Relaxed structures from a DFT study of the reaction O-H* + SiH3(NiPr2) → O-SiH3* + HNiPr2 (first ligand exchange) on 4H-SiC(0001), with one OH on each top Si atom

They can include metastable forms and reference structures, such as a clean host or a free molecule. Learned potentials proposed many of the starting structures, and made any amorphous part.

A slab (C54H41NO12Si49), relaxed in r2SCAN+rVV10 with the first 36 atoms held:
157
Lattice="10.6518 0 0 -5.3259 9.2248 0 0 0 30" pbc="T T F"
H 0 0 6
H 5.326 0 6
H 2.663 1.538 6
H 7.989 1.538 6
H 0 3.075 6
H 5.326 3.075 6
H -2.663 4.613 6
H 2.663 4.613 6
H 0 6.15 6
H 5.326 6.15 6
H -2.663 7.688 6
H 2.663 7.688 6
C 0 0 7.098
C 5.326 0 7.098
C 2.663 1.537 7.098
C 7.989 1.537 7.098
C 0 3.075 7.098
C 5.326 3.075 7.098
C -2.663 4.612 7.098
C 2.663 4.612 7.098
C 0 6.15 7.098
C 5.326 6.15 7.098
C -2.663 7.687 7.098
C 2.663 7.687 7.098
Si 3.551 0 7.729
Si 8.877 0 7.729
Si 0.888 1.537 7.729
Si 6.214 1.537 7.729
Si -1.775 3.075 7.729
Si 3.551 3.075 7.729
Si 0.888 4.612 7.729
Si 6.213 4.612 7.729
Si -1.775 6.15 7.729
Si 3.551 6.15 7.729
Si -4.438 7.687 7.729
Si 0.888 7.687 7.729
C 3.551 0.001 9.617
C 8.876 0.001 9.616
C 0.887 1.537 9.616
C 6.213 1.536 9.617
C -1.776 3.076 9.617
C 3.551 3.076 9.616
C 0.887 4.611 9.617
C 6.213 4.611 9.617
C -1.775 6.151 9.617
C 3.55 6.151 9.617
C -4.438 7.686 9.617
C 0.887 7.686 9.617
Si 2.663 1.539 10.245
Si 7.988 1.539 10.246
Si 0 3.074 10.245
Si 5.326 3.073 10.246
Si -2.663 4.614 10.246
Si 2.663 4.614 10.246
Si 0 6.148 10.246
Si 5.326 6.148 10.246
Si -2.663 7.689 10.246
Si 2.663 7.689 10.246
Si 0 9.223 10.246
Si 5.326 9.223 10.245
C 2.663 1.542 12.128
C 7.988 1.542 12.129
C 0 3.071 12.128
C 5.326 3.071 12.129
C -2.663 4.617 12.129
C 2.663 4.617 12.129
C 0 6.146 12.129
C 5.326 6.145 12.129
C -2.663 7.691 12.129
C 2.663 7.692 12.129
C 0 9.221 12.13
C 5.326 9.221 12.128
Si 1.776 0.007 12.761
Si 7.101 0.006 12.764
Si 4.438 1.531 12.764
Si 9.764 1.532 12.762
Si 1.775 3.082 12.763
Si 7.101 3.081 12.763
Si -0.888 4.607 12.763
Si 4.438 4.606 12.764
Si -3.551 6.156 12.764
Si 1.775 6.157 12.764
Si -0.888 7.681 12.764
Si 4.438 7.681 12.763
C 1.781 0.018 14.65
C 7.106 0.017 14.656
C 4.443 1.521 14.657
C 9.769 1.521 14.654
C 1.78 3.092 14.655
C 7.106 3.09 14.655
C -0.883 4.596 14.655
C 4.443 4.596 14.655
C -3.546 6.166 14.657
C 1.78 6.167 14.657
C -0.883 7.671 14.657
C 4.443 7.67 14.654
Si 2.673 1.557 15.263
Si 8.001 1.556 15.264
Si 0.011 3.056 15.263
Si 5.337 3.056 15.264
Si -2.651 4.63 15.262
Si 2.674 4.632 15.264
Si 0.011 6.131 15.266
Si 5.337 6.131 15.265
Si -2.653 7.709 15.263
Si 2.675 7.707 15.266
Si -5.312 9.205 15.257
Si 0.012 9.206 15.266
O 2.774 1.631 16.913
O 8.108 1.627 16.913
O 0.117 2.983 16.91
O 5.438 2.983 16.915
O -2.544 4.693 16.91
O 2.779 4.707 16.914
O 0.108 6.052 16.916
O 5.427 6.052 16.914
O -2.551 7.79 16.91
O 2.78 7.781 16.915
O -5.194 9.13 16.902
O 0.122 9.138 16.914
H 1.968 1.976 17.33
H 7.307 1.985 17.328
H -0.673 2.605 17.328
H 4.638 2.614 17.322
H 7.299 5.021 17.334
H 1.979 5.069 17.325
H -0.685 5.665 17.32
H 4.624 5.678 17.312
H -3.327 8.191 17.336
H 1.989 8.16 17.328
H -0.679 8.791 17.338
H 4.664 8.777 17.334
H -3.167 6.401 18.891
H 3.403 0.591 19.328
H -1.543 8.092 19.292
H 0.753 1.624 19.442
H 4.343 9.129 19.413
H 6.68 5.08 19.762
H 5.252 7.022 19.814
C 7.145 6.063 19.87
C -1.644 8.958 19.946
Si 0.152 0.48 20.177
N -4.027 8.442 20.402
H -0.672 9.163 20.402
H -2.632 5.94 20.514
C 6.14 7.051 20.456
C -2.708 8.705 21.013
H -0.43 1.055 21.428
H 2.32 1.572 21.534
H -2.425 7.805 21.567
H 5.324 5.618 21.871
C 5.717 6.637 21.866
C 2.574 0.625 22.021
H 4.944 7.305 22.252
H 3.551 0.755 22.489
H 6.566 6.668 22.553
H 1.837 0.436 22.803

A slab (C54H41NO12Si49), relaxed in r2SCAN+rVV10 with the first 36 atoms held:
157
Lattice="10.6518 0 0 -5.3259 9.2248 0 0 0 30" pbc="T T F"
H 0 0 6
H 5.326 0 6
H 2.663 1.538 6
H 7.989 1.538 6
H 0 3.075 6
H 5.326 3.075 6
H -2.663 4.613 6
H 2.663 4.613 6
H 0 6.15 6
H 5.326 6.15 6
H -2.663 7.688 6
H 2.663 7.688 6
C 0 0 7.098
C 5.326 0 7.098
C 2.663 1.537 7.098
C 7.989 1.537 7.098
C 0 3.075 7.098
C 5.326 3.075 7.098
C -2.663 4.612 7.098
C 2.663 4.612 7.098
C 0 6.15 7.098
C 5.326 6.15 7.098
C -2.663 7.687 7.098
C 2.663 7.687 7.098
Si 3.551 0 7.729
Si 8.877 0 7.729
Si 0.888 1.537 7.729
Si 6.214 1.537 7.729
Si -1.775 3.075 7.729
Si 3.551 3.075 7.729
Si 0.888 4.612 7.729
Si 6.213 4.612 7.729
Si -1.775 6.15 7.729
Si 3.551 6.15 7.729
Si -4.438 7.687 7.729
Si 0.888 7.687 7.729
C 3.551 0.001 9.616
C 8.877 0.001 9.617
C 0.888 1.536 9.617
C 6.214 1.536 9.616
C -1.775 3.076 9.617
C 3.551 3.076 9.616
C 0.888 4.611 9.616
C 6.214 4.611 9.617
C -1.775 6.151 9.616
C 3.551 6.151 9.617
C -4.438 7.686 9.617
C 0.888 7.686 9.616
Si 2.663 1.539 10.245
Si 7.989 1.539 10.246
Si 0 3.073 10.246
Si 5.326 3.073 10.245
Si -2.663 4.614 10.246
Si 2.663 4.614 10.245
Si 0 6.148 10.245
Si 5.326 6.148 10.246
Si -2.663 7.689 10.246
Si 2.663 7.689 10.246
Si -5.326 9.223 10.246
Si 0 9.223 10.245
C 2.663 1.542 12.128
C 7.989 1.542 12.13
C 0 3.07 12.13
C 5.327 3.071 12.128
C -2.663 4.617 12.13
C 2.663 4.616 12.128
C 0 6.145 12.128
C 5.326 6.146 12.13
C -2.663 7.692 12.129
C 2.663 7.692 12.129
C 0 9.22 12.127
C 5.326 9.221 12.129
Si 1.775 0.007 12.763
Si 7.101 0.007 12.763
Si 4.439 1.531 12.762
Si 9.764 1.531 12.766
Si 1.775 3.081 12.764
Si 7.102 3.082 12.765
Si -0.888 4.606 12.764
Si 4.438 4.606 12.762
Si -3.55 6.157 12.765
Si 1.775 6.156 12.762
Si -0.887 7.681 12.763
Si 4.439 7.682 12.764
C 1.78 0.018 14.654
C 7.106 0.017 14.653
C 4.445 1.52 14.652
C 9.769 1.52 14.659
C 1.781 3.092 14.655
C 7.107 3.092 14.658
C -0.883 4.596 14.655
C 4.443 4.595 14.653
C -3.545 6.168 14.659
C 1.78 6.165 14.653
C -0.882 7.67 14.654
C 4.444 7.672 14.656
Si 2.677 1.557 15.261
Si 8 1.556 15.267
Si 0.012 3.056 15.266
Si 5.338 3.055 15.264
Si -2.651 4.633 15.267
Si 2.675 4.631 15.263
Si 0.012 6.13 15.264
Si 5.335 6.13 15.262
Si -2.65 7.71 15.264
Si 2.673 7.706 15.261
Si -5.313 9.205 15.268
Si 0.013 9.205 15.263
O 2.801 1.626 16.907
O 8.1 1.624 16.915
O 0.119 2.992 16.912
O 5.436 2.978 16.913
O -2.543 4.71 16.917
O 2.782 4.707 16.912
O 5.421 6.044 16.911
O 0.111 6.054 16.914
O -2.546 7.796 16.913
O 2.77 7.776 16.906
O -5.186 9.134 16.917
O 0.115 9.128 16.912
H 2.006 1.966 17.348
H 7.304 1.993 17.329
H -0.666 2.62 17.344
H 4.637 2.602 17.317
H 1.984 5.07 17.327
H 7.311 5.073 17.334
H -0.684 5.671 17.318
H 4.624 5.651 17.303
H 1.974 8.143 17.322
H -3.332 8.201 17.316
H -0.686 8.76 17.317
H 4.679 8.789 17.366
H 6.46 6.934 18.955
H 1.561 1.751 19.328
H 4.023 7.28 19.302
H -0.877 1.836 19.452
H 3.175 8.811 19.525
H -2.735 6.47 19.845
C -3.735 6.898 19.943
H -2.953 8.877 19.945
C 3.556 7.927 20.045
Si 0.375 1.465 20.168
H 2.704 7.397 20.479
N -4.927 9.011 20.517
H 6.33 6.218 20.566
C -3.644 8.292 20.563
C 4.56 8.339 21.118
H 0.454 2.377 21.349
H 4.927 7.432 21.607
H 8.802 0.884 21.772
H -2.096 7.723 21.981
C -3.065 8.228 21.978
C 3.894 9.191 22.196
H 2.393 0.006 22.389
H -3.73 7.672 22.644
H 3.069 8.646 22.66
H 9.934 0.246 22.972

A slab (C54H41NO12Si49), relaxed in r2SCAN+rVV10 with the first 36 atoms held:
157
Lattice="10.6518 0 0 -5.3259 9.2248 0 0 0 30" pbc="T T F"
H 0 0 6
H 5.326 0 6
H 2.663 1.538 6
H 7.989 1.538 6
H 0 3.075 6
H 5.326 3.075 6
H -2.663 4.613 6
H 2.663 4.613 6
H 0 6.15 6
H 5.326 6.15 6
H -2.663 7.688 6
H 2.663 7.688 6
C 0 0 7.098
C 5.326 0 7.098
C 2.663 1.537 7.098
C 7.989 1.537 7.098
C 0 3.075 7.098
C 5.326 3.075 7.098
C -2.663 4.612 7.098
C 2.663 4.612 7.098
C 0 6.15 7.098
C 5.326 6.15 7.098
C -2.663 7.687 7.098
C 2.663 7.687 7.098
Si 3.551 0 7.729
Si 8.877 0 7.729
Si 0.888 1.537 7.729
Si 6.214 1.537 7.729
Si -1.775 3.075 7.729
Si 3.551 3.075 7.729
Si 0.888 4.612 7.729
Si 6.213 4.612 7.729
Si -1.775 6.15 7.729
Si 3.551 6.15 7.729
Si -4.438 7.687 7.729
Si 0.888 7.687 7.729
C 3.551 0.001 9.616
C 8.877 0.001 9.617
C 0.888 1.536 9.617
C 6.214 1.536 9.616
C -1.775 3.076 9.617
C 3.551 3.076 9.616
C 0.888 4.611 9.617
C 6.214 4.611 9.617
C -1.775 6.151 9.617
C 3.551 6.151 9.616
C -4.438 7.686 9.617
C 0.888 7.686 9.616
Si 2.663 1.539 10.246
Si 7.989 1.54 10.246
Si 0 3.073 10.246
Si 5.326 3.073 10.245
Si -2.663 4.614 10.246
Si 2.663 4.614 10.245
Si 0 6.148 10.246
Si 5.326 6.148 10.245
Si -2.663 7.689 10.246
Si 2.663 7.689 10.245
Si -5.326 9.223 10.246
Si 0 9.223 10.245
C 2.663 1.542 12.129
C 7.99 1.543 12.129
C 0 3.071 12.129
C 5.327 3.071 12.129
C -2.662 4.617 12.13
C 2.663 4.617 12.128
C 0 6.145 12.129
C 5.327 6.145 12.128
C -2.662 7.692 12.129
C 2.663 7.692 12.128
C 0 9.22 12.128
C 5.326 9.22 12.129
Si 1.776 0.007 12.764
Si 7.101 0.008 12.762
Si 4.439 1.531 12.762
Si 9.765 1.531 12.765
Si 1.775 3.082 12.763
Si 7.102 3.082 12.765
Si -0.887 4.606 12.766
Si 4.439 4.606 12.763
Si -3.55 6.157 12.764
Si 1.775 6.156 12.763
Si -0.887 7.681 12.764
Si 4.439 7.68 12.762
C 1.781 0.018 14.656
C 7.106 0.019 14.651
C 4.445 1.521 14.652
C 9.77 1.52 14.657
C 1.781 3.093 14.654
C 7.107 3.093 14.657
C -0.881 4.595 14.659
C 4.444 4.595 14.654
C -3.544 6.168 14.656
C 1.781 6.167 14.654
C -0.882 7.67 14.656
C 4.444 7.669 14.654
Si 2.677 1.56 15.261
Si 8 1.557 15.266
Si 0.013 3.053 15.268
Si 5.338 3.055 15.264
Si -2.65 4.633 15.268
Si 2.675 4.633 15.263
Si 0.013 6.13 15.266
Si 5.339 6.129 15.264
Si -2.65 7.708 15.265
Si 2.674 7.71 15.258
Si 0.012 9.206 15.262
Si 5.336 9.203 15.263
O 2.786 1.649 16.909
O 8.107 1.628 16.913
O 0.128 2.974 16.916
O 5.434 2.979 16.913
O -2.549 4.713 16.917
O 2.781 4.708 16.912
O 5.441 6.043 16.914
O 0.118 6.055 16.915
O -2.546 7.787 16.915
O 2.774 7.793 16.903
O -5.203 9.119 16.908
O 0.11 9.131 16.912
H 7.314 1.992 17.336
H 2.002 2.051 17.315
H -0.657 2.596 17.343
H 4.638 2.597 17.315
H 1.991 5.088 17.328
H 7.303 5.084 17.323
H 4.659 5.63 17.314
H -0.676 5.68 17.327
H -3.343 8.16 17.324
H 1.98 8.16 17.322
H -0.689 8.752 17.313
H 4.663 8.76 17.351
H 1.261 0.512 18.876
H 3.508 6.634 18.901
H 9.73 1.427 19.499
H 2.798 0.088 19.638
H -3.985 7.353 19.624
C 1.729 0.219 19.814
C 3.19 6.611 19.942
H 2.36 7.312 20.051
H 2.814 5.612 20.176
C -4.192 8.152 20.355
H 1.617 1.037 20.533
N 4.995 8.243 20.479
Si 9.509 0.527 20.66
H 5.112 6.204 20.743
H 8.057 0.245 20.758
C 4.344 6.975 20.87
H -2.424 7.7 21.519
C -3.503 7.78 21.669
H 9.894 1.307 21.876
H -3.854 6.826 22.063
C 3.89 6.956 22.33
H -3.688 8.551 22.422
H 3.078 7.672 22.485
H 3.513 5.968 22.605
H 4.704 7.216 23.006

A slab (C54H41NO12Si49), relaxed in r2SCAN+rVV10 with the first 36 atoms held:
157
Lattice="10.6518 0 0 -5.3259 9.2248 0 0 0 30" pbc="T T F"
H 0 0 6
H 5.326 0 6
H 2.663 1.538 6
H 7.989 1.538 6
H 0 3.075 6
H 5.326 3.075 6
H -2.663 4.613 6
H 2.663 4.613 6
H 0 6.15 6
H 5.326 6.15 6
H -2.663 7.688 6
H 2.663 7.688 6
C 0 0 7.098
C 5.326 0 7.098
C 2.663 1.537 7.098
C 7.989 1.537 7.098
C 0 3.075 7.098
C 5.326 3.075 7.098
C -2.663 4.612 7.098
C 2.663 4.612 7.098
C 0 6.15 7.098
C 5.326 6.15 7.098
C -2.663 7.687 7.098
C 2.663 7.687 7.098
Si 3.551 0 7.729
Si 8.876 0 7.729
Si 0.888 1.537 7.729
Si 6.214 1.537 7.729
Si -1.775 3.075 7.729
Si 3.551 3.075 7.729
Si 0.888 4.612 7.729
Si 6.214 4.612 7.729
Si -1.775 6.15 7.729
Si 3.551 6.15 7.729
Si -4.438 7.687 7.729
Si 0.888 7.687 7.729
C 3.551 0.001 9.617
C 8.877 0.001 9.617
C 0.888 1.536 9.617
C 6.214 1.536 9.617
C -1.775 3.076 9.617
C 3.551 3.076 9.617
C 0.888 4.611 9.617
C 6.214 4.611 9.617
C -1.775 6.151 9.617
C 3.551 6.151 9.617
C -4.438 7.686 9.617
C 0.888 7.686 9.617
Si 2.663 1.539 10.246
Si 7.989 1.539 10.247
Si 0 3.073 10.246
Si 5.327 3.073 10.246
Si -2.663 4.614 10.247
Si 2.663 4.614 10.245
Si 0 6.148 10.246
Si 5.326 6.148 10.246
Si -2.663 7.689 10.246
Si 2.663 7.689 10.246
Si -5.326 9.223 10.247
Si 0.001 9.223 10.246
C 2.664 1.541 12.129
C 7.99 1.542 12.131
C 0 3.07 12.129
C 5.327 3.07 12.13
C -2.663 4.616 12.13
C 2.663 4.617 12.128
C 0 6.145 12.128
C 5.327 6.146 12.129
C -2.663 7.692 12.129
C 2.664 7.692 12.13
C 0.001 9.22 12.129
C 5.326 9.221 12.13
Si 1.776 0.006 12.765
Si 7.103 0.007 12.764
Si 4.439 1.53 12.763
Si 9.765 1.531 12.767
Si 1.776 3.081 12.763
Si 7.101 3.081 12.767
Si -0.887 4.606 12.764
Si 4.438 4.607 12.763
Si -3.55 6.156 12.764
Si 1.775 6.156 12.763
Si -0.887 7.68 12.763
Si 4.439 7.681 12.765
C 1.781 0.017 14.657
C 7.108 0.017 14.656
C 4.445 1.52 14.655
C 9.769 1.521 14.66
C 1.782 3.091 14.654
C 7.106 3.092 14.661
C -0.881 4.595 14.655
C 4.443 4.597 14.653
C -3.544 6.167 14.656
C 1.781 6.166 14.654
C -0.882 7.669 14.654
C 4.445 7.671 14.658
Si 2.676 1.557 15.264
Si 8 1.557 15.271
Si 0.014 3.056 15.266
Si 5.336 3.057 15.263
Si -2.649 4.633 15.263
Si 2.676 4.632 15.263
Si 0.013 6.13 15.264
Si 5.339 6.13 15.266
Si -2.65 7.707 15.265
Si 2.675 7.705 15.264
Si -5.313 9.206 15.268
Si 0.014 9.203 15.26
O 2.782 1.637 16.914
O 8.118 1.622 16.918
O 0.13 2.986 16.913
O 5.415 2.986 16.912
O -2.533 4.714 16.91
O 2.78 4.707 16.912
O 0.112 6.053 16.914
O 5.446 6.053 16.914
O -2.546 7.786 16.915
O 2.774 7.772 16.911
O -5.197 9.134 16.915
O 0.122 9.116 16.908
H 1.98 1.997 17.325
H -0.655 2.615 17.346
H 4.591 2.656 17.305
H 1.978 5.067 17.323
H 7.32 5.063 17.334
H -0.688 5.68 17.316
H 4.642 5.7 17.328
H 1.98 8.147 17.324
H -3.347 8.153 17.322
H -0.679 8.756 17.32
H 4.652 8.801 17.347
H 7.33 1.951 17.377
H 5.163 1.267 18.964
H 6.395 3.717 19.202
H 3.571 9.016 19.239
H -0.856 2.054 19.468
H 8.118 3.997 19.462
H 4.287 0.174 20.044
C 5.02 0.985 20.006
C 7.147 3.94 19.961
Si 9.005 0.978 20.12
H 1.342 8.869 20.054
N 7.407 1.529 20.439
H 6.93 4.92 20.395
H 4.592 1.832 20.546
C 6.342 0.528 20.617
C 7.167 2.858 21.035
H 9.796 0.556 21.318
H 6.177 2.823 21.498
H -1.47 3.285 21.736
C 6.165 0.109 22.078
C 8.168 3.195 22.139
H 0.086 8.548 22.168
H 1.778 8.961 22.492
H 7.919 4.152 22.604
H 5.835 0.953 22.689
H 8.178 2.425 22.912

A slab (C48H26O12Si49), relaxed in r2SCAN+rVV10 with the first 36 atoms held:
135
Lattice="10.6518 0 0 -5.3259 9.2248 0 0 0 30" pbc="T T F"
H 0 0 6
H 5.326 0 6
H 2.663 1.538 6
H 7.989 1.538 6
H 0 3.075 6
H 5.326 3.075 6
H -2.663 4.613 6
H 2.663 4.613 6
H 0 6.15 6
H 5.326 6.15 6
H -2.663 7.688 6
H 2.663 7.688 6
C 0 0 7.098
C 5.326 0 7.098
C 2.663 1.537 7.098
C 7.989 1.537 7.098
C 0 3.075 7.098
C 5.326 3.075 7.098
C -2.663 4.612 7.098
C 2.663 4.612 7.098
C 0 6.15 7.098
C 5.326 6.15 7.098
C -2.663 7.687 7.098
C 2.663 7.687 7.098
Si 3.551 0 7.729
Si 8.877 0 7.729
Si 0.888 1.537 7.729
Si 6.214 1.537 7.729
Si -1.775 3.075 7.729
Si 3.551 3.075 7.729
Si 0.888 4.612 7.729
Si 6.213 4.612 7.729
Si -1.775 6.15 7.729
Si 3.551 6.15 7.729
Si -4.438 7.687 7.729
Si 0.888 7.687 7.729
C 3.551 -0.001 9.617
C 0.887 1.538 9.617
C 6.214 1.538 9.616
C -1.775 3.074 9.617
C 3.55 3.074 9.616
C 0.887 4.613 9.617
C 6.214 4.614 9.616
C 3.55 6.148 9.616
C -1.775 6.15 9.616
C -4.438 7.689 9.617
C 0.888 7.688 9.616
C 3.551 9.224 9.617
Si 0 0.002 10.248
Si 5.327 0.001 10.245
Si 2.663 1.536 10.246
Si 7.99 1.536 10.247
Si -0.001 3.076 10.248
Si 5.326 3.077 10.243
Si -2.662 4.612 10.244
Si 2.662 4.611 10.245
Si 0 6.151 10.246
Si 5.326 6.151 10.245
Si -2.663 7.687 10.246
Si 2.664 7.686 10.246
C 0 0.005 12.134
C 5.327 0.002 12.127
C 2.663 1.534 12.129
C 7.99 1.533 12.13
C -0.001 3.077 12.133
C 5.326 3.08 12.123
C -2.661 4.611 12.126
C 2.661 4.608 12.128
C 0 6.154 12.13
C 5.326 6.154 12.129
C -2.663 7.685 12.13
C 2.664 7.683 12.129
Si -0.889 1.542 12.772
Si 4.441 1.542 12.757
Si 1.775 3.069 12.764
Si 7.101 3.072 12.757
Si -0.887 4.618 12.766
Si 4.437 4.617 12.759
Si 1.775 6.145 12.763
Si 7.102 6.145 12.762
Si -0.888 7.693 12.764
Si 4.439 7.693 12.766
Si -3.55 9.221 12.769
Si 1.776 9.218 12.764
C 4.449 1.551 14.644
C 7.105 3.066 14.64
C 4.44 4.625 14.649
C -0.887 1.548 14.671
C 1.78 3.06 14.659
C -0.88 4.626 14.661
C 1.78 6.136 14.655
C 7.107 6.135 14.654
C -0.885 7.702 14.656
C 4.444 7.699 14.659
C -3.546 9.215 14.665
C 1.781 9.207 14.655
Si 0.004 0.011 15.278
Si 5.338 0.017 15.26
Si 2.684 1.524 15.259
Si 7.987 1.526 15.269
Si 0.011 3.087 15.269
Si 5.34 3.092 15.255
Si 2.674 4.597 15.261
Si 8 4.592 15.262
Si 0.012 6.169 15.265
Si 5.338 6.16 15.257
Si -2.654 7.669 15.268
Si 2.676 7.671 15.269
O 0.064 0.031 16.9
O 5.428 0.087 16.91
O 2.874 1.489 16.902
O 8.009 1.514 16.907
O 0.131 3.139 16.922
O 5.444 3.163 16.903
O -2.556 4.52 16.911
O 2.781 4.542 16.912
O 0.121 6.242 16.914
O 5.448 6.208 16.906
O -2.56 7.576 16.92
O 2.778 7.596 16.919
H 4.636 0.482 17.309
H 7.215 1.126 17.305
H -0.683 3.452 17.348
H 4.635 3.503 17.317
H 7.314 4.108 17.313
H 1.964 4.235 17.334
H 4.624 6.472 17.341
H -0.675 6.611 17.327
H -3.308 7.095 17.308
H 1.97 7.252 17.33
H 2.093 1.327 17.447
Si 10.565 0.108 18.515
H 1.121 0.818 19.027
H 9.368 0.831 18.978
H 5.253 7.963 19.082

A slab (C48H26O12Si49), relaxed in r2SCAN+rVV10 with the first 36 atoms held:
135
Lattice="10.6518 0 0 -5.3259 9.2248 0 0 0 30" pbc="T T F"
H 0 0 6
H 5.326 0 6
H 2.663 1.538 6
H 7.989 1.538 6
H 0 3.075 6
H 5.326 3.075 6
H -2.663 4.613 6
H 2.663 4.613 6
H 0 6.15 6
H 5.326 6.15 6
H -2.663 7.688 6
H 2.663 7.688 6
C 0 0 7.098
C 5.326 0 7.098
C 2.663 1.537 7.098
C 7.989 1.537 7.098
C 0 3.075 7.098
C 5.326 3.075 7.098
C -2.663 4.612 7.098
C 2.663 4.612 7.098
C 0 6.15 7.098
C 5.326 6.15 7.098
C -2.663 7.687 7.098
C 2.663 7.687 7.098
Si 3.551 0 7.729
Si 8.877 0 7.729
Si 0.888 1.537 7.729
Si 6.214 1.537 7.729
Si -1.775 3.075 7.729
Si 3.551 3.075 7.729
Si 0.888 4.612 7.729
Si 6.213 4.612 7.729
Si -1.775 6.15 7.729
Si 3.551 6.15 7.729
Si -4.438 7.687 7.729
Si 0.888 7.687 7.729
C 3.551 0.002 9.616
C 8.877 0.001 9.617
C 0.887 1.536 9.618
C 6.214 1.537 9.616
C -1.775 3.076 9.616
C 3.55 3.075 9.616
C 0.887 4.611 9.616
C 6.213 4.612 9.616
C -1.775 6.152 9.616
C 3.55 6.151 9.617
C -4.439 7.687 9.617
C 0.889 7.687 9.616
Si 5.327 -0.001 10.244
Si 2.662 1.538 10.247
Si 7.99 1.539 10.246
Si 0 3.073 10.246
Si 5.325 3.074 10.244
Si -2.663 4.615 10.243
Si 2.663 4.613 10.246
Si 0.001 6.148 10.244
Si 5.325 6.149 10.247
Si -2.663 7.69 10.245
Si 2.664 7.689 10.247
Si 5.326 9.223 10.248
C 2.662 1.541 12.131
C 7.99 1.542 12.129
C 0 3.07 12.131
C 5.325 3.072 12.126
C -2.662 4.617 12.124
C 2.663 4.615 12.129
C 0.001 6.146 12.126
C 5.325 6.148 12.132
C -2.662 7.692 12.128
C 2.665 7.691 12.131
C 0.001 9.222 12.126
C 5.326 9.221 12.134
Si 1.775 0.004 12.769
Si 7.102 0.006 12.763
Si 4.438 1.532 12.761
Si 9.765 1.531 12.768
Si 1.775 3.08 12.767
Si 7.1 3.082 12.757
Si -0.888 4.607 12.761
Si 4.438 4.607 12.764
Si -3.55 6.155 12.759
Si 1.776 6.155 12.763
Si -0.885 7.683 12.758
Si 4.438 7.684 12.774
C 7.104 3.094 14.643
C -3.543 6.164 14.649
C 1.781 6.165 14.65
C -0.877 7.675 14.646
C 1.78 0.011 14.665
C 7.106 0.016 14.653
C 4.443 1.524 14.651
C 9.768 1.523 14.662
C 1.779 3.09 14.662
C -0.883 4.599 14.652
C 4.443 4.599 14.657
C 4.443 7.676 14.674
Si 2.677 1.555 15.267
Si 7.994 1.56 15.257
Si 0.009 3.061 15.266
Si 5.338 3.058 15.258
Si -2.651 4.627 15.256
Si 2.674 4.634 15.268
Si 0.015 6.134 15.259
Si 5.342 6.133 15.26
Si -2.642 7.698 15.252
Si 2.668 7.706 15.278
Si -5.32 9.213 15.287
Si 0.013 9.21 15.259
O 2.803 1.64 16.914
O 8.069 1.657 16.899
O 0.099 3 16.919
O 5.449 2.986 16.907
O -2.545 4.682 16.907
O 2.775 4.711 16.915
O 0.12 6.065 16.907
O 5.491 6.07 16.907
O -2.476 7.723 16.901
O 2.719 7.749 16.922
O 0.108 9.141 16.908
O -5.24 9.182 16.912
H 2.032 2.036 17.346
H 7.254 2 17.298
H 4.649 2.623 17.32
H -0.755 2.795 17.332
H 7.283 4.975 17.325
H 1.986 5.104 17.321
H -0.694 5.744 17.325
H 1.911 8.112 17.317
H -0.693 8.784 17.322
H 4.676 5.809 17.362
H -3.297 7.82 17.394
Si 5.127 9.161 18.519
H 9.316 0.781 18.927
H 4.928 7.775 18.997
H 1.04 0.462 19.156
